Calculated properties

PBEsol run on β-N4Si3, Si-site B (BSi), zero net charge, N↑ − N↓ = 1 (remark: sensitive to a small gap between the defect's levels) finished: on-site force constant of B (softest direction) = 14.1 eV/Å², on-site force constant of B (intermediate direction) = 21.4 eV/Å², on-site force constant of B (stiffest direction) = 21.7 eV/Å²